Task: estimate the rev-vdW-DF2//r²SCAN+rVV10 result for the reaction H(g) + F* → HF(g) (abstraction by a radical) at a surface Ge atom on fluorine-covered germanium (111) surface (A = 1.25 nm² per surface cell) (remark: not checked against measurements).
Answer: pre-reaction adsorption energy, negative when bound -0.03 eV, reaction energy from separated reactants to separated products -1.55 eV, E(adsorbed products) − E(separated reactants), before desorption -1.94 eV and energy cost of desorbing the gaseous product from the surface 0.39 eV

Task: estimate the ωB97M-V//r²SCAN+rVV10 result for the ligand transfer O* + PF5 → O-PF4* + F*, which hands F to a top Si atom (originally bonded to 4 O) on a-SiO2 with 1.4 free OH/nm² (surface area of 1.45 nm² per cell) (remark: not checked against measurements; one patch of a glass that a learned potential made; the site is in a strained three-membered ring; the surface is metastable, as it has a lower form).
Answer: binding energy of the reactant on the surface before reaction (negative if bound) -0.58 eV

Task: estimate the RPBE//r²SCAN+rVV10 result for the reaction Ta-N-H* + TaCl5 → Ta-N-TaCl4* + HCl (next cycle's ligand exchange; following N-H* + TaCl5 → N-TaCl4* + HCl and then N-TaCl4* + NH3 → N-TaCl3(NH2)* + HCl and then N-TaCl3(NH2)* + NH3 → N-TaCl2(NH2)2* + HCl and then N-TaCl2(NH2)2* + NH3 → N-TaCl(NH2)3* + HCl and then N-TaCl(NH2)3* + NH3 → N-Ta(NH2)4* + HCl; the grafted Ta is bonded to one NH of the surface) on (0001) surface of β-Si3N4 covered with NH2 (6.0 nm⁻²) and NH (6.0 nm⁻²) (in-plane supercell area of 1.50 nm²) (remark: not checked against measurements).
Answer: reactant Ead (negative for exothermic adsorption) -0.68 eV, reaction energy from separated reactants to separated products 0.05 eV, reaction energy from separated reactants to separated products at the most favorable site found -0.15 eV, energy of reaction with all products still adsorbed, relative to the isolated reactants 0.01 eV and ΔE for desorption of the volatile product 0.04 eV

Q: What does RPBE//r²SCAN+rVV10 give for the etch step (*Si)3SiCl + Br(g) → (*Si)2SiBrCl + *Si• (Br• breaking the Si-Si back bond) on Si(111) with a full layer of Cl, one on each top Si atom (surface area of 1.15 nm² per cell) (remark: not checked against measurements; without the halogen atom's spin-orbit coupling)?
A: The binding energy of the reactant on the surface before reaction (negative if bound) is -0.04 eV and the reaction energy from the separated reactants to the product is 1.27 eV.